DFT results

low-density amorphous InGaZnO4 (5.24 g/cm³), O vacancy (charge +1; the missing O was bonded to 1 Ga and 2 Zn; nearest metals Ga at 1.9 Å, Zn at 2.3 Å, Zn at 2.3 Å, Zn at 3.1 Å and In at 3.7 Å)
functional: r2SCAN meta-GGA
remark: not checked against measurements; a learned potential made the glass; this form is never the stable one in HSE06
standard deviation of the full EPR spectrum due to In, Ga and H hyperfine splittings: 113.0 mT
rms width of the whole ESR spectrum from In, Ga and H hyperfine coupling with the dominant nucleus omitted: 18.9 mT
fractional spin participation ratio in a supercell of approximately 170 atoms: 0.027